Simulation summary

Within r²SCAN+rVV10, a surface F atom (bonded to 2 Al; 0.2 Å above the adsorbate-free surface's top heavy atom) beside intact adsorbed SiF4 on Al2O3 (amorphous, 7.2 surface F per nm²) (adsorption density 0.90 nm⁻²) (remark: one small patch, and a learned potential made the glass; the surface is metastable, as it has a lower form; at best metastable, as a reacted form is lower; a bond of the surface opens) is found to have a shortest bond length F-Al of 1.83 Å and a longest bond length F-Al of 1.91 Å.